Simulation summary

crystal	symmetry	theory	average volume per atom [Å3/atom]
Ge2MgOs	Immm	DFT (r2SCAN)	17.9
MgNiPtGa4	P4/mmm	DFT (r2SCAN)	15.1
MnFeGa	P-3m1	DFT-PBE	12.3
Pb2Rb	Imma	DFT (r2SCAN)	38.2
As2KNi3	C2/m	DFT (r2SCAN)	17.6
Mo2Nb2O11	R-3m	DFT (r2SCAN)	15.8
F8Mn3	P-1	r2SCAN+U	13.4
CoF6KRb2	P4/m	r2SCAN+U	16.8